According to PET-OMat-S (machine-learned potential), Sr2HfTe4 (Pbam, No. 55) has an isotropic shear modulus μ (Hill approximation) of 16.43 GPa, a Hill-averaged Young's modulus of 42.29 GPa, a Poisson's ratio (Voigt–Reuss–Hill average) of 0.287, a longitudinal sound velocity vl (polycrystalline) of 3.092 km/s, an aggregate shear-wave velocity VS of 1.690 km/s and a Debye temperature derived from elastic moduli of 170.5 K.
According to r2SCAN+rVV10, GeBi2Te4 (R-3m, No. 166) has a calculated Eg of 0.78 eV. When it is measured, the band gap is 0.23 eV.
At the DFT (PBEsol) level, ScIn2S4Br (C2/m, No. 12) shows a volume per atom of 22.1 Å³ per atom.
According to SevenNet-l3i5 (machine-learned potential), B31 NiSi (+1% uniaxial deformation along [100]) has a lowest zone-centre optic mode frequency (negative when imaginary) of 127.3 cm-1.
According to HSE06 hybrid DFT, SrMg3SnN4 (Cm) (+1.5% biaxial strain in the (001) plane) has a calculated Eg of 2.13 eV.
According to vdW-DF-cx, RbCN (Pmmn, No. 59) (remark: without LO-TO splitting) has an ω_max(Γ) of 2048 cm-1.
At the r2SCAN meta-GGA level, HfZrN2O (I4mm, No. 107) shows a volume per atom of 17.5 Å³ per atom.
According to MACE-MPA-0 (machine-learned potential), YZn6Sb (P4/mmm, No. 123) has a volume per atom of 19.1 Å³ per atom.
At the r2SCAN meta-GGA level, ordered Hg0.25Mg0.75Te0.5Se0.5 (Cmm2, No. 35) shows a mean nearest-neighbour (NN) distance of tellurium for a coordination number of 4 of 2.781 Å.
According to r2SCAN meta-GGA, InGa3NAs3 (Pm, No. 6) (+2% isotropic strain within the (010) plane) (remark: without LO-TO splitting) has an ω_max(Γ) of 522 cm-1.
According to OFR2, HfZrCN (Pmma, No. 51) has a near-Fermi-level density of states (DOS, window half-width ≈ 0.2 eV) of 0.406 states/eV per atom.
At the DFT (PBEsol) level, Cs2RbScF6 (Fm-3m) shows a volume per atom of 20.3 Å³ per atom.
According to DFT (PBEsol), Cr4Pd (Fmmm, No. 69) has a near-Fermi-level density of states (DOS, window half-width ≈ 0.2 eV) of 1.029 states/eV per atom.
At the PET-MAD-S 1.6 (machine-learned potential) level, ordered Cd0.5Hg0.5S (C2, No. 5) (+1.2% isotropic strain within the (010) plane) shows a volume per atom of 23.1 Å³ per atom.
At the DFT (PBEsol) level, Pd4AgGaP (P4/mmm, No. 123) (with the lattice vectors of Pd4CuGaP) shows a calculated Eg of 0.00 eV.
At the r2SCAN meta-GGA level, Ag2MgGeTe4 (I-4, No. 82) (remark: without LO-TO splitting) shows an ω_max(Γ) of 249 cm-1.